Simulation summary

Mn3Co3Pt2 (No. 115) by DFT (PBEsol) => net moment 1.77 μB per atom